Calculated properties

We ran HSE06 on r2SCAN geometries on a Zn atom (bonded to 4 O; 3.73 Å from the defect) at an O vacancy holding one H (charge +1; as H on metal; the missing O was bonded to 1 In, 1 Ga and 1 Zn; nearest metals Zn at 1.8 Å, Ga at 2.2 Å, In at 2.2 Å, Ga at 3.2 Å and Zn at 3.7 Å) in amorphous InGaZnO4 of low density (4.75 g/cm³) (remark: such values missed their lab check; a learned potential made the glass) and found that its ⁶⁷Zn NQCC (C_Q) is -18.5 MHz.